First-principles data

1. triclinic bismuth(I) iodide (P-1, no. 2), neutral iodine vacancy defect (v_{I}) (site 3 of 4), in the bismuth-rich limit, using a cell of 32 atoms: r2SCAN+rVV10 ΔE_f 1.29 eV
2. ZrPtSi (P63mc), neutral Pt vacancy, 36-atom cell, from the pure elements: DFT-PBEsol ΔE_f 2.62 eV
3. monoclinic YSc3Al2N6 (P2/m, no. 10), neutral aluminum vacancy defect (v_{Al}), pure-element reservoirs, 24-atom supercell: MS1 (remark: doubtful: it includes the strain energy of another functional's geometry) ΔE_f 6.05 eV
4. La4CuZn (P4/mmm), neutral La-on-Cu antisite, 24-atom cell, from the pure elements: r2SCAN+SOC (remark: doubtful: it includes the strain energy of another functional's geometry) ΔE_f 0.60 eV
5. Sc2HfIr2 (P-3m1), neutral B interstitial, 45-atom cell, from the pure elements: rev-vdW-DF2 (remark: doubtful: it includes the strain energy of another functional's geometry) ΔE_f 1.05 eV
6. monoclinic Y3Pt4Ge4 (C2/m, no. 12), neutral yttrium interstitial (Y_{i}), pure-element reservoirs, 33-atom supercell: rev-vdW-DF2 (remark: doubtful: it includes the strain energy of another functional's geometry) ΔE_f 2.40 eV
7. YIr6Ge3Si (P-6m2), neutral Si-on-Ge antisite, 33-atom cell, from the pure elements: DFT-PBEsol ΔE_f -0.89 eV
8. tetragonal LaRhPF (P4/nmm, no. 129), neutral fluorine vacancy defect (v_{F}), pure-element reservoirs, 32-atom supercell: DFT-r2SCAN ΔE_f 6.13 eV